Computed values

With PBE0-D3(BJ)/SMD//B3LYP-D4, we obtain for the aqueous cleavage of the Si-N bond of SiCl(OH)2-NHSiH3 (a cluster model of nitride with leftover Cl) by HF with H3O⁺ (associative reaction path, 1 M etchant as a preformed complex, 3 added explicit waters) (remark: this method missed its lab check) a Gibbs free energy of association of the separated reactants into the reactant complex at 25 °C of 18.9 kJ/mol, a relative Gibbs energy of TS1 (Si-F formation, 25 °C, separated reactants taken as zero) of 50.1 kJ/mol, a relative Gibbs energy of the intermediate adduct (25 °C, separated reactants taken as zero) of -21.7 kJ/mol, a ΔG of TS2 vs. separated reactants (Si–N cleavage, 25 °C) of 8.8 kJ/mol and a ΔG_PC relative to isolated reactants (T = 25 °C) of -59.6 kJ/mol.
With ωB97M-V//ωB97X-D3(BJ), we obtain for the gas-phase dissociation SnMe3(OiPr)⁺ → SnMe3⁺ + OiPr (remark: not checked against measurements) a dissociation energy D_0 of 1.48 eV.
Calculations on the reaction GaCl3* + TMEDA(g) → GaCl3(TMEDA)* (TMEDA = tetramethylethylenediamine) at a top Ga atom (originally bonded to 3 O) on clean (010)-oriented β-Ga2O3 slab (1.37 nm² surface cell) with r²SCAN+rVV10 (remark: not checked against measurements; a state may be metastable; the surface is metastable, as it has a lower form) yield a reaction energy of ligand uptake of -0.91 eV.
Calculations on the reaction Mo((CH3)3CN)* + O* → Mo(CH3C(CH2)(CH3)N)* + OH* on Mo(110) with RPBE//rev-vdW-DF2 (remark: a bond is so stretched that an adsorbate may be little more than its pieces; a ligand is bound by another atom than usual; the barrier may be far too high, as the path may not begin at the reactant's lowest pose) yield an E_TS − E_IS, with the reactants adsorbed separately as the initial state of 2.09 eV.
Calculations on hydrogen interstitial defect in a-In-Zn-O, In/Zn = 5/1 (mean over sites, E_F = E_c, versus ½H2) with HSE06 (relaxed in HSE06) (remark: a learned potential made the glass; not checked against measurements) yield a ΔE_f (charge +1) of -1.25 eV and a formation energy in charge state -1 (hydride configurations only for charge -1) of 1.48 eV.
Calculations on cyclo[C(CH2CH3)(SiI)CHCHCHCH] adsorbed on δ-phase Ni2Si(100) with Ni termination (axes b < a < c) with RPBE//rev-vdW-DF2 (remark: the same calculation in rev-vdW-DF2 missed its lab check) yield a formation energy w.r.t. CH4(g) + SiH4(g) + HI(g) + H2(g) of 6.68 eV.
With CCSD(T)//ωB97X-D3(BJ), we obtain for the gas-phase dissociative ionization e⁻ + SiEtF → SiEt + F⁺ + 2 e⁻ (remark: not checked against measurements) a thermochemical threshold at 0 K of 23.63 eV.
Calculations on the fragmentation of an isolated GaCl2(NH2) molecule into GaCl2⁻ and NH2 upon electron attachment with CCSD(T)//ωB97X-D3(BJ) (remark: not checked against measurements) yield a thermochemical threshold at 0 K of 0.68 eV.
Calculations on an In atom (bonded to 5 O; 3.32 Å from the defect) at interstitial H (charge -1; as a hydroxyl; nearest metals Zn at 2.2 Å, Zn at 2.3 Å, Zn at 2.4 Å, Zn at 2.6 Å and In at 2.8 Å) in a-InZnO (In:Zn = 1:3) with LAK on r²SCAN geometries (remark: such values missed their lab check, which had only other elements; a learned potential made the glass; it may ionize in a larger cell; metals trap two of the electrons, and in HSE06 such forms are almost never as stable as charge +1) yield a ¹¹⁵In nuclear quadrupole coupling constant (C_Q) of -99 MHz.
Calculations on gaseous La(NHtBu)3 with PBE0-D3(BJ) yield a total dipole moment of 0.28 D, an ε_HOMO of -5.59 eV, a theoretical energy difference between the LUMO and the HOMO of 4.53 eV, a ZPVE of 1075.4 kJ/mol, a standard molar entropy at 298 K of 660 J/(mol K) and a strongest IR band position (harmonic) of 1248 cm-1.
With DFT (r2SCAN), we obtain for an O atom (bonded to 1 In and 2 Ga; 3.15 Å from the defect) at interstitial H (charge -1; as a hydroxyl; nearest metals Zn at 2.4 Å, Zn at 2.4 Å, Zn at 2.5 Å, Zn at 2.5 Å and Ga at 2.6 Å) in amorphous InGaZnO4 with a low mass density of 4.75 g cm⁻³ (remark: such values missed their lab check; a learned potential made the glass; it may ionize in a larger cell; metals trap two of the electrons, and in HSE06 such forms are almost never as stable as charge +1) a ¹⁷O quadrupolar coupling constant C_Q of 3.95 MHz and an EFG tensor asymmetry of 0.03.
Calculations on the etch step (*O)2Si(OH)2 + H2O(g) → (*O)Si(OH)3 + *OH (H2O breaking the Si-O back bond; once the site has reacted with 1 H2O) on (101)-oriented α-cristobalite SiO2 with 4.9 single surface silanol groups per square nanometer (1.63 nm² surface cell) with r²SCAN+rVV10 (remark: charges from the smooth valence density) yield a Bader effective charge of the reacting Si atom at the reaction's saddle point of 3.23 e and a Bader effective charge of the reacting H atom at the reaction's saddle point of 0.67 e.
With rev-vdW-DF2//r²SCAN+rVV10, we obtain for the reaction In(OCH3)3* → In vacancy + In(OCH3)3(g) at a top In atom (originally bonded to 6 F) on InF3(01-12) (1.17 nm² surface cell) (remark: not checked against measurements) a desorption energy of the volatile etch product of 4.70 eV.
With optB88-vdW//rev-vdW-DF2, we obtain for the reaction Ir(Me-amd)* + H* → Ir* + HMe-amd* on Al/Ir-terminated IrAl(110) (HMe-amd: N,N'-dimethylacetamidine, Me-amd: N,N'-dimethylacetamidinate) (remark: the same calculation in rev-vdW-DF2 missed its lab check) an E_TS − E_IS, with the reactants adsorbed separately as the initial state of 1.24 eV.
Calculations on the gas-phase dissociative ionization e⁻ + acac → CH3CCHC(O)CH3⁺ + O + 2 e⁻ (parent molecule: the neutral radical of the acetylacetonato ligand) with ωB97M-V//ωB97X-D3(BJ) (remark: not checked against measurements) yield a thermochemical threshold at 0 K of 12.90 eV.
Calculations on Td-NbIrTe4 (structure optimized with r2SCAN, axes chosen so that c > b > a) with hybrid DFT (HSE06) (remark: without dispersion, so weakly bound layers or chains may lie too far apart; its Fermi surface is small, so slight doping could change this greatly; this method found a gap on its coarse mesh, which may be false) yield an average Fermi velocity of 2.64 ×10⁵ m/s.
With rev-vdW-DF2//r²SCAN+rVV10, we obtain for the reaction Cu* + I* + pyridine(g) → Cu vacancy + CuI(py)(g) (py = pyridine) at a top Cu atom (originally bonded to 3 I) on CuI(110) (1.52 nm² surface cell) (remark: not checked against measurements; includes a rearrangement of the surface; the vacancy's form may be peculiar to r2SCAN+rVV10) an energy of the overall reaction per atom removed of 1.24 eV.
Calculations on the Si adatom on the terminating Si layer of R-3m-phase CaSi2(0001) (unreconstructed surface, lowest-energy termination) with RPBE (remark: the same calculation in r2SCAN missed its lab check on pure metals' adatoms; this ideal face wouldn't be stable in equilibrium) yield a migration activation energy of 0.88 eV.
Calculations on the recoil ejection of SiCl3 from the surface of pristine Si(100) in the p(2×2) buckled-dimer reconstruction after an uptake of 8.5 Cl atoms nm⁻² (single trajectory, recoil energy 3.378 eV, whole SiCl3 group kicked along the outward surface normal, 1 Si–Si bond to the surface, group's Si atom 1.35 Å below the topmost atom, 1.18 nm² cell, 0 K) with r²SCAN molecular dynamics (remark: may be off, as the trajectory didn't conserve energy well) yield a normal kinetic energy of SiCl3 at 23.68 fs of 2.81 eV, a normal kinetic energy of SiCl3 at 51.5 fs of 1.88 eV, a normal kinetic energy of SiCl3 at 87.27 fs of 0.90 eV, a normal kinetic energy of SiCl3 at 158.82 fs of 0.10 eV and a normal kinetic energy of SiCl3 at 425.12 fs of 0.03 eV.
With PBE0-D3(BJ) on r²SCAN+rVV10 geometries, we obtain for the reaction Si-H + NH3 → Si-NH2 + H2 of one molecule with one Si-H bond in hydrogenated amorphous silicon nitride (SiN:H) with 20% H (modelled as Si44N62H26) (at one 1.46 Å bond picked as typical, with the attacked Si bonded to 1 H and 3 N, and the leaving H to 1 Si) (remark: the same calculation in r2SCAN+rVV10 missed its lab check on reaction energies; the glass is a bond-switching model) a ΔE_rxn (vs. free molecule + empty glass, by-product removed to the gas phase, negative = favourable) of -0.39 eV.
Calculations on the gas-phase reaction e + Al(OH) → Al⁺ + OH + 2e with ωB97M-V//ωB97X-D3(BJ) (remark: not checked against measurements) yield a thermochemical threshold at 0 K of 11.34 eV.
Calculations on Ta on Nb's site in ferroelectric LiNbO3 [R3c] with DD-RSH-CAM yield a r_min(Ta–O), charge state q = +4 of 1.81 Å, a Ta dopant offset from the lattice site at q = +4 of 0.23 Å, a r_min(Ta–O), charge state q = 0 of 1.88 Å and a Ta dopant offset from the lattice site at q = 0 of 0.04 Å.
Calculations on the aqueous oxidation of the Ge-Ge bond of GeH(GeH3)(SiH3)-GeH3 (a cluster model of SiGe) by HO2⁻ (oxidation by a one-step mechanism, 1 mol dm⁻³ etchant, 3 explicit water molecules added) with r²SCAN-D4/SMD//B3LYP-D4 (remark: this method missed its lab check; the change with temperature is unreliable; ωB97M-V's barriers for Ge and SiGe are far above those from measured etch rates) yield a log10 of the pseudo-first-order Eyring rate constant per bond in s⁻¹ at 80 °C and 1 mol/L etchant of -0.2.
Calculations on the reaction Ni(CH2CHCH2)2(g) → Ni(s) + CH3CHCH2(g) + CH2CCH2(g) with RPBE//rev-vdW-DF2 (remark: this method missed its lab check, putting depositions too far uphill) yield a reaction energy without zero-point or thermal corrections of 0.12 eV, a reaction free energy ΔG(T = 200 °C, p_i = 1 bar for each gas) of -0.79 eV, a reaction free energy ΔG(T = 300 °C, p_i = 1 bar for each gas) of -0.96 eV and a reaction free energy ΔG(T = 400 °C, p_i = 1 bar for each gas) of -1.14 eV.